Calculated properties

SrAuSb [P6$_{3}$/mmc] by r2SCAN+rVV10 => formation energy from the elements -1.0 eV per atom